Computed values

Compound	Space group	System	Functional	Remark	Result
amorphous oxide of In and Ga in the atomic ratio 1:5	-	O atom (bonded to 3 Ga; 2.50 Å from the defect) at an O vacancy with two H 3.9 and 4.1 Å away (charge 0; as two H on metals; the missing O was bonded to 3 Ga; the metals nearest to the vacant site are Ga at 2.1 Å, Ga at 2.1 Å, Ga at 2.8 Å, Ga at 2.9 Å and Ga at 2.9 Å)	DFT-r2SCAN	such values missed their lab check; a learned potential made the glass; includes a lasting rearrangement of the glass	quadrupole coupling C_Q of ¹⁷O 5.51 MHz; field-gradient asymmetry η 0.64
hydroxylated m-ZrO$_{2}$(001) (7.5 bridging OH nm⁻²) after exchange of 5.6 OH nm⁻² for F	-	1.07 nm² surface cell	r2SCAN+rVV10	-	number of broken back bonds in the cell 0
β-Si$_{3}$N$_{4}$(0001) (OH: 6.0 nm⁻², NH: 6.0 nm⁻²)	-	etch step (*N)2Si(OH)2 + H2O(g) + H2O(g) → (*N)Si(OH)3 + *NH + H2O(g) (H2O breaking the Si-N back bond, with a second H2O as the proton's relay; once the site has reacted with 1 H2O; the site also has a dative bond to *NH2), 1.50 nm² surface cell	r2SCAN+rVV10	not checked against measurements; the surface is metastable, as it has a lower form	co-adsorption energy of both molecules before reaction (negative if bound) -1.32 eV
TiB$_{2}$	P6/mmm, hexagonal	Cd dissolved, rich limits from the elemental reference phases or the onset of spontaneous vacancy formation, neglecting secondary compound phases	DFT-r2SCAN	this method missed its lab check; may not be converged with the cell's size; this route is in doubt	equilibrium activation energy of diffusion by Ti vacancies, from its most stable site (Ti-rich) 10.78 eV; equilibrium activation energy of diffusion by Ti vacancies, from its most stable site (B-rich) 7.21 eV
bixbyite In$_{2}$O$_{3}$	-	Ir-on-In substitution, charge +2, spin 1, on the In site with 6 O at a mean 2.18 Å, about Ci symmetry, nucleus: In with 6 O at 2.10 to 2.41 Å, 3.39 Å from the atom with the most spin, mean of 2 alike	PBEsol on HSE06 geometries	the isotropic part lacks core polarization	isotropic ¹¹⁵In hyperfine coupling a 72.5 MHz; axial ¹¹⁵In hyperfine coupling b (A∥ = a + 2b) 4.49 MHz
4H-SiC (space group P6₃mc) in which S replaces 6.25% of the C atoms (3.0×10²¹ cm⁻³)	-	periodically repeated neutral dopants, h site coordinated by 4 Si, r2SCAN lattice constants of the pristine host, site symmetry 3m, no SOC	LAK on r2SCAN geometries	not checked against measurements; the structure may be peculiar to so small a cell; another form is close in energy, and other methods may prefer it	computed mean energy of the impurity band in the gap (above the valence band edge) 1.40 eV; computed bottom of the impurity band in the gap (above the valence band edge) 0.31 eV; computed top of the impurity band in the gap (above the valence band edge) 1.96 eV; filling of the impurity band in the gap 100 %; share on S of the impurity band in the gap 8 %; share on S's neighbors of the impurity band in the gap 38 %
Al$_{8}$SbAs$_{7}$	F$\bar{4}$3m, cubic	Br-on-As substitution, ordered-alloy host, defect on the 24g position with 4 Al neighbours (mean distance 2.47 Å), pure elements as chemical-potential references, Δμ = 0	rev-vdW-DF2 with HSE06 band edges	not checked against measurements	formation energy with Fermi level in mid gap 1.19 eV; most stable charge with Fermi level in mid gap 2 e
gas-phase ligand exchange between AlF$_{3}$ and GeH$_{4}$ to form AlHF$_{2}$ and GeH$_{3}$F	-	-	collision-limit rate theory on ωB97M-V//ωB97X-D3(BJ)	not checked against measurements; no saddle was found, and the real rate may be far lower	log10 of an upper bound on the reaction probability per collision (100 °C, high-pressure limit) -14.1; log10 of an upper bound on the reaction probability per collision (200 °C, high-pressure limit) -10.8; log10 of an upper bound on the reaction probability per collision (300 °C, high-pressure limit) -8.8; log10 of an upper bound on the reaction probability per collision (400 °C, high-pressure limit) -7.3
4H-SiC	-	Mg-on-Si substitution adjacent to antisite Si on the C sublattice, h site of Si, k site of C, net magnetization 1 μB in the +1 charge state and 0 μB in the 0 charge state, 0 charge state in a metastable structure	DD-r2SCAN	it has rearranged away from the named sites; one charge is never the lowest (negative U); such values missed their lab check	emission width at 0 K (electron capture at charge +1) 0.39 eV; emission width at 0 K (hole capture at charge 0) 0.28 eV
Ru(CH2CHCHCH2)(PhEt) adsorbed on Ru(0001)	-	PhEt: ethylbenzene	optB88-vdW//rev-vdW-DF2	the same calculation in rev-vdW-DF2 missed its lab check on binding energies; a bond is so stretched that an adsorbate may be little more than its pieces	harmonic free energy of adsorption at 10 Pa (200 °C) -2.13 eV; harmonic free energy of adsorption at 10 Pa (300 °C) -1.85 eV; harmonic free energy of adsorption at 10 Pa (400 °C) -1.57 eV
gaseous HfCl3(OPh)	-	name: trichloro(phenoxo)hafnium	binary-encounter-Bethe (BEB) theory on G0W0 levels//ωB97X-D3(BJ)	not checked against measurements	total electron-impact ionization cross section at 10 eV 0.201 Å²; total electron-impact ionization cross section at 12 eV 0.866 Å²; total electron-impact ionization cross section at 15 eV 4.17 Å²; total electron-impact ionization cross section at 20 eV 10.8 Å²; total electron-impact ionization cross section at 30 eV 20.0 Å²; total electron-impact ionization cross section at 50 eV 27.3 Å²
CH$_{3}$CNCH$_{3}$ adsorbed on the (010) surface of NiSi with mixed Ni/Si termination (lattice parameters b < a < c)	-	-	rev-vdW-DF2	-	shortest bond from adsorbate C to surface Si 1.91 Å; shortest bond from adsorbate N to surface Si 1.86 Å; C-C bond length within the adsorbate 1.50 Å; longest C-N bond length within the adsorbate 1.47 Å
reactant complex of the gas-phase reaction MoO2(acac)2 + SiH(NH2)3 → MoH(O)2(acac) + Si(NH2)3(OC(CH3)(CHC(O)(CH3)))	-	singlet; second reactant: a molecular model of a hydride on nitride; surface modeled: silicon nitride; acac: acetylacetonate	ωB97X-D3(BJ)	-	Mo-O distance (bond that the reaction breaks) 2.00 Å; Mo-O Mayer bond order (bond that the reaction breaks) 1.02; Si-H distance (bond that the reaction breaks) 1.50 Å; Si-H Mayer bond order (bond that the reaction breaks) 0.95; Mo-H distance (bond that the reaction forms) 6.15 Å; Mo-H Mayer bond order (bond that the reaction forms) 0.00
initially bare Rh(100), after adsorbing 27.9 F per nm²	-	reaction 1/2 F2(g) → F(surface), 1.15 nm² cell	r2SCAN+rVV10	this method missed its lab check; a rebuilt layer, which a real surface needn't reach; its electronic state is in doubt; r2SCAN+rVV10's magnetism here may be an artefact	mean reaction energy (from zero up to this coverage) -2.46 eV; mean reaction energy (from 20.9 per nm² up to this coverage) -2.17 eV
a free-standing (011) film of 8 cation layers cut from polar orthorhombic (Pca21) HfO2	-	polar axis c, with 2 H2O taken up on each face and 1 × (H⁺ taken off on the positive face and H⁺ added on the negative face) per 37 Å² cell	PBEsol on r2SCAN+rVV10 geometries	not checked against measurements; the bare film is only metastable	energy change from the bare film (per cell, taking up H2O, negative if favorable) -7.065 eV
interstitial Cl in amorphous In-Zn oxide (In:Zn = 5:1)	-	mean over sites	DFT-HSE06	a learned potential made the glass; not checked against measurements; a lower hop is often missed; one hop doesn't show how mobile it is	lowest single-hop barrier (charge -1, Cl moves to another place) 1.29 eV
rock salt Al0.67Sc0.33N with As on 4.17% of the anion sites	-	fully relaxed, single Al$_{32}$Sc$_{16}$N$_{46}$As$_{2}$ SQS	DFT-r2SCAN	not checked against measurements	lattice constant a 4.296 Å
Ni(CH3C(O)CHC(CH2)O)(acac) adsorbed on Al-terminated Ni2Al3(10-11)	-	acac: acetylacetonate	rev-vdW-DF2	this method missed its lab check	formation energy (against Ni(s), CH4(g), H2O(g) and H2(g)) 5.98 eV
sinoite (Si$_{2}$N$_{2}$O)	-	Al-on-Si substitution adjacent to an Al-on-Si substitution, minimum-energy configuration at every charge state	HSEsol	the supercell may bias an open shell's anisotropy; not checked against measurements	slope of the formation energy with tensile biaxial strain in the (001) plane (charge +1, Fermi level at the valence band top) -122 meV/%; slope of the formation energy with tensile strain under uniaxial stress along [100] (charge +1, Fermi level at the valence band top) -68 meV/%
N at the coincidence interface of Cu(111) with Ta-terminated rock-salt TaN(111)	-	one solute atom per 0.72 nm², matched at 13:9 surface cells, rotated by 13.9°, TaN strained by -2.3% and -2.3%	RPBE	the same calculation in r2SCAN missed its lab check; an idealized interface, with no sites tried inside the TaN; the partner has distorted; the conductor would break within itself first	Rice-Wang change in the work of separation per solute atom (negative if embrittling) (solute on the TaN fracture surface) -2.10 eV
wurtzite GaN	P63mc	O on N's site next to a vacancy of Ga, net spin 1 μB at charge -1 and 0 μB at charge -2	DD-r2SCAN	-	transition level above valence band (-1/-2) 2.13 eV; transition level below conduction band (-1/-2) 1.56 eV
a-SiO$_{2}$ surface at a coverage of 4.1 OH/nm²	-	band of the antisymmetric Si-O stretch of O bonded to C and Si (mixed with the O-C stretch of CH3 bonded to O; one mode per cell) at the reacting site after the step O-H* + Si(nPr)(OMe)3 → O-Si(OMe)3* + C3H8, cell area 1.5 nm²	DFT-PBEsol	not checked against measurements; one small patch, and a learned potential made the glass; the product may have lower forms; rough, from few k-points	infrared intensity (per cell, summed over both in-plane directions) 3.4 km/mol
adsorbate-free NiAl(110)	-	ordered monolayer of the phosphonic acid C6H7O3P (R-PO(OH)2 → RPO3* + H2, R = phenyl), 4.33 molecules/nm², 2 per cell	optB88-vdW on rev-vdW-DF2 geometries	not checked against measurements; noisy by about 0.05 eV	work function of the uncoated surface 4.88 eV
ZnO	-	S-on-O substitution, charge +1, spin 1/2, about C1 symmetry, nucleus: S with 4 Zn at 2.26 to 2.28 Å, part of the defect and with the most spin	DFT-HSE06	this charge is never the stable one; not fully relaxed; probably depends on the cell's size; sensitive to the k-mesh; the isotropic part lacks core polarization	principal ³³S hyperfine value (smallest in size) -26.8 MHz; principal ³³S hyperfine value (middle in size) -27.0 MHz; principal ³³S hyperfine value (largest in size) 68.2 MHz
Si	-	substitutional In atom adjacent to a substitutional Pt atom, net magnetization 1 μB (q = 0), 0 μB (q = -1)	DFT-r2SCAN	such values missed their lab check	relaxation energy (charge 0, from the geometry of charge -1) 0.13 eV; Huang Rhys factor (charge 0, from the geometry of charge -1) 10; effective phonon energy (charge 0, along the 0/-1 configuration coordinate) 12 meV; relaxation energy (charge -1, from the geometry of charge 0) 0.14 eV; Huang Rhys factor (charge -1, from the geometry of charge 0) 11; effective phonon energy (charge -1, along the 0/-1 configuration coordinate) 13 meV
MoO$_{2}$I$_{2}$(ads) → MoO$_{2}$I(ads) + I(ads) on the Mo(111) surface	-	-	harmonic transition-state theory on RPBE//rev-vdW-DF2	a bond is so stretched that an adsorbate may be little more than its pieces; it probably has a faster way to split	log10 of the forward rate constant in s⁻¹ (200 °C) 6.9; log10 of the forward rate constant in s⁻¹ (300 °C) 7.8; log10 of the forward rate constant in s⁻¹ (400 °C) 8.5
α-Al2O3	R-3c	Se on O's site, charge +4, Se relaxed off the site, like an interstitial beside a vacancy, no free-carrier scattering, 1e20 defects/cm³, averaged over directions	HSE06 (partly with r2SCAN force constants) + T-matrix and Boltzmann transport	the same calculation in r2SCAN missed its lab check on dopants that give free carriers; the defect's scattering is probably a little low	reduction of the lattice thermal conductivity at 300 K 41 %; added thermal resistivity at 300 K 19 m K/kW
reaction Ni(CH2CHCH2)(Cp)* → Ni(CH2CHCH)(Cp)* + H* on Ni-terminated δ-Ni2Si(100) (axes b < a < c) precovered with 1.9 CH2CHCH2 per nm²	-	surface cell area 1.05 nm²	rev-vdW-DF2	this method missed its lab check on clean surfaces' barriers; the layer rearranges into a higher form than its reference, and a lower one may exist; it binds differently on the clean surface	energy of the transition state less that on the clean surface, both relative to the gas 1.51 eV
the aqueous cleavage of the Si-Si bond of SiH2(NH2)-SiH3 (a cluster model of silicon-rich nitride) by water	-	3 further explicit waters, in pure water, associative path	DLPNO-CCSD(T)/CBS//B3LYP-D4 plus ωB97M-V/SMD solvation	this method missed its lab check	Gibbs energy of the reactant complex relative to the separated reactants (25 °C) 17.3 kJ/mol; Gibbs energy of the first transition state relative to the separated reactants (Si-O forms and 4 H transfers, 25 °C) 84.5 kJ/mol; Gibbs energy of the first intermediate relative to the separated reactants (adduct, 25 °C) -6.3 kJ/mol; Gibbs energy of the second transition state relative to the separated reactants (Si-Si breaks, 25 °C) 71.1 kJ/mol; Gibbs energy of the second intermediate relative to the separated reactants (with the bond broken and a new group on the center, 25 °C) 58.5 kJ/mol; Gibbs energy of the product complex relative to the separated reactants (25 °C) -103.1 kJ/mol
Re-for-Ta substitution in amorphous Ta$_{50}$C$_{25}$N$_{25}$	-	mean value over the sites sampled	RPBE on r2SCAN geometries	not checked against measurements; a learned potential made the glass	substitution energy (against bulk Re and bulk Ta) 1.44 eV
zinc-blende GaP	F-43m	N on P's site next to S on P's site, charge 0, spin 1/2, about Cs symmetry, nucleus: N with 4 Ga at 2.03 to 2.05 Å, part of the defect, 2.05 Å from the atom with the most spin	PBEsol on HSE06 geometries	this charge is never the stable one	isotropic ¹⁴N hyperfine coupling a 128 MHz; axial ¹⁴N hyperfine coupling b (A∥ = a + 2b) 1.14 MHz; quadrupole coupling eQVzz/h of ¹⁴N -0.19 MHz; net spin on the atom (in its Voronoi cell) 0.085 electrons
HfZrO$_{4}$	Pc, monoclinic	La-on-Zr substitution adjacent to a N-on-O substitution, ordered phase of the alloy, minimum-energy defect configuration at each q	DFT-HSE06	the supercell may bias an open shell's anisotropy; not checked against measurements	change in formation energy at a hydrostatic volume change of +1.5% (charge +1, Fermi level at the valence band top) -358 meV; change in formation energy at -2% biaxial strain in the (001) plane (charge +1, Fermi level at the valence band top) 557 meV; change in formation energy at +2% biaxial strain in the (001) plane (charge +1, Fermi level at the valence band top) -626 meV; change in formation energy at +1% strain under uniaxial stress along [100] (charge +1, Fermi level at the valence band top) -134 meV